DFT results

Calculations on a neutral tungsten-on-germanium antisite in W3MoGe2Si6 in C2/m, monoclinic (vs. pure elements, 36 atoms/cell) with HSE06 (remark: doubtful: it includes the strain energy of another functional's geometry) yield a formation energy of 3.18 eV.
With PET-MAD-S 1.6 (machine-learned potential), we obtain for Cu2ZnGeTeSe3 in Cm, monoclinic a volume of 23.1 Å³/atom.
Calculations on a neutral Te vacancy in SnTe2 in P-3m1 (27-atom cell) with HSE06 (remark: doubtful) yield a density of states within about 0.4 eV of the Fermi level of 0.475 states/eV per atom.
Calculations on a germanium atom occupying a gallium lattice site in Sc3Zn7Ga2 in C2/m, monoclinic (1 in every 6 substituted) with r2SCAN yield a lattice constant a of 9.082 Å, a lattice constant b of 5.244 Å, a lattice constant c of 8.822 Å, a mean distance from the doped site to its 6 nearest neighbours of 2.599 Å and a change in volume per atom of 0.374 %.
Calculations on a neutral scandium monovacancy (3-fold site) in Sc3GeN2 in P63/mmc, hexagonal (vs. pure elements, 36 atoms/cell) with PBEsol yield a formation energy of 4.41 eV.
With r2SCAN, we obtain for TiP in I41md a volume of 15.6 Å³/atom.
Calculations on a strontium atom occupying a calcium lattice site in CaAgAsO4 in I-4, tetragonal (1 in every 4 substituted) with TPSS (remark: doubtful: it includes the strain energy of another functional's geometry) yield a substitution energy of 0.16 eV.
With r2SCAN, we obtain for Cd substituting for In (site 1 of 5) in Ca3In12Sn in P4/mmm (1 in 24) a density of states within about 0.4 eV of the Fermi level of 0.445 states/eV per atom.